## La2Cu3Ga (Fmmm)
r2SCAN results
lattice constant a: 7.968 Å
lattice constant b: 8.632 Å
lattice constant c: 15.09 Å

## Ni6AuAg3InSn (P3m1, No. 156)
N12 results
volume: 15.7 Å³/atom

## Ta2NbN3 (P63/mmc, No. 194), neutral V_N center (next to 6 Ta), 48-atom cell
HSE06 results
density of states within about 0.4 eV of the Fermi level: 0.233 states/eV per atom

## Li2PbGeSe4 (I-42m), (100) surface, 10.3 Å film
r2SCAN results
surface energy: 0.36 J/m2

## NiGeO3 (R-3, No. 148), (11-20) facet, 4.9 Å film
HSE06 results
computed band gap: 3.15 eV

## SrCa3Y2O6 (Cm, No. 8)
MACE-MPA-0 (machine-learned potential) results
transverse speed of sound in a polycrystal: 3.730 km/s
elastic Debye temperature: 497.8 K

## FePt2Ni (P4/mmm, No. 123), Co_Fe center, 1 in 8
BEEF-vdW results
density of states within about 0.4 eV of the Fermi level: 0.959 states/eV per atom
spin polarisation near the Fermi level: -56.31 %
net spin moment of the cell: 36.66 μB
largest spin moment on one atom: 3.149 μB

## Sc2Co2Si (C2/m, No. 12)
r2SCAN results
lattice constant a: 6.333 Å
lattice constant b: 7.826 Å
lattice constant c: 3.756 Å

## Ti3Au3Zn3AlGa2 (P-1, No. 2)
PBEsol results
formation energy: -0.40 eV/atom

## PuOF (P4/nmm), (100) surface, 5.9 Å film
HISS results
largest spin moment on one atom: 4.360 μB

## elemental tin (Sn) (P63/mmc, No. 194), (0001) facet, 3.8 Å film, hydrogen-capped
PBEsol results
electron affinity: 4.26 eV

## Ca2Pd4Ge3Si (C222, No. 21), Zr_Ca center, 1 in 6
r2SCAN results
lattice constant a: 5.924 Å
lattice constant b: 5.995 Å
lattice constant c: 10.21 Å
mean distance from the doped site to its 16 nearest neighbours: 3.239 Å
change in volume per atom: -1.427 %

## Cs2CeI6 (Fm-3m, No. 225), (111) facet, 20.3 Å film
PBEsol+D3 results
remark: doubtful: it includes the strain energy of another functional's geometry
surface energy: 0.16 J/m2

## Zr2Mn3Ge4 (Fmmm, No. 69)
MACE-MPA-0 (machine-learned potential) results
shear modulus (Hill average): 77.88 GPa
Young's modulus (Hill average): 187.3 GPa
highest zone-centre vibration of the computed cell: 262.8 cm⁻¹
Poisson's ratio (Hill average): 0.202
longitudinal speed of sound in a polycrystal: 5.317 km/s
transverse speed of sound in a polycrystal: 3.248 km/s

## ScPt2Sn (P63/mmc, No. 194), Zn_Sn center, 1 in 8
HSE06 results
remark: doubtful
substitution energy: 0.54 eV

## CaMg2InO (P4/mmm)
PBEsol results
bulk modulus: 62 GPa

## NbPt12Zn3 (P4/mmm, No. 123), neutral V_Zn center (site 2 of 2), 32-atom cell, from the pure elements
r2SCAN+SOC results
remark: doubtful: it includes the strain energy of another functional's geometry
formation energy: 2.17 eV

## Ni2Cu4Al (R3m, No. 160), (11-20) facet, 5.1 Å film
PET-OMat-S (machine-learned potential) results
surface energy: 1.67 J/m2

## V2Ir9Zn (P4/mmm), Cr substituting for V, 1 in 8
PET-OMat-S (machine-learned potential) results
substitution energy: 1.13 eV

## HfPdCuSi2 (I-4m2, No. 119)
PET-OMat-S (machine-learned potential) results
remark: without LO-TO splitting
highest zone-center phonon: 518 cm-1

## Ga6PAs2Sb3 (P3m1, No. 156), neutral O_i center, 48-atom cell
B3PW91 results
remark: doubtful
computed gap between filled and empty levels: 0.107 eV

## Cd3S2Te (P63mc), (10-10) surface, 3.7 Å film
HISS results
remark: doubtful: it includes the strain energy of another functional's geometry
surface energy: 0.24 J/m2

## CsLiMgS2 (C2/m, No. 12), neutral V_Cs center, 30-atom cell, from the pure elements
MACE-MPA-0 (machine-learned potential) results
formation energy: 2.09 eV

## V4Ni5 (I4/mmm, No. 139)
N12 results
remark: doubtful: it includes the strain energy of another functional's geometry
formation energy: -0.11 eV/atom

## Ta4PtNi (P4/mcc, No. 124), (101) facet, 3.9 Å film
HSE06 results
work function: 4.34 eV

## AgTeI (C2/m, No. 12), (010) facet, 4.2 Å film
HSE06 results
computed band gap: 0.73 eV

## AgCd (Pm-3m), Li substituting for Ag, 6.25% Li
PBEsol results
density of states within about 0.4 eV of the Fermi level: 0.255 states/eV per atom

## BaMgZn2Ga2 (P-3m1, No. 164)
MS-PBEl results
remark: doubtful: it includes the strain energy of another functional's geometry
formation energy: -0.32 eV/atom

## Pt5NiCu4 (P4/mmm, No. 123), (110) facet, 7.7 Å film
HSE12 results
density of states within about 0.2 eV of the Fermi level: 0.233 states/eV per atom
spin polarisation near the Fermi level: 6.84 %
largest spin moment on one atom: 1.581 μB

## hafnium monosilicide (HfSi) (Fm-3m, No. 225)
AM05 results
bulk modulus: 129 GPa

## La3NbO7 (Cmcm, No. 63), Ca_La center (4-fold site), 16.7% Ca
PBEsol results
net spin moment of the cell: 1 μB
largest spin moment on one atom: 0.141 μB

## Nb2MoN3 (P-6m2, No. 187), neutral Mo_Nb center (site 2 of 3), 48-atom cell
TM results
density of states within about 0.4 eV of the Fermi level: 0.460 states/eV per atom